Calculated properties

| Crystal | Symmetry | Theory | Remark | Energy of mixing from NiO2 and PtO2 in the P-3m1 structure [meV/atom] |
|---|---|---|---|---|
| Pt3NiO8 | P-3m1, No. 164 | DFT-r2SCAN | doubtful: it includes the strain energy of another functional's geometry | 19.72 |